When C14H12Cl2Cu2N6 [C2/c] is calculated with r2SCAN+rVV10, the calculated minimum direct energy gap is 1.41 eV.